Calculated properties

According to PET-OMAD-S (machine-learned potential), Bi$_{2}$Zn$_{3}$ in Pn-3m has a bulk modulus B$_{0}$ of 43 GPa.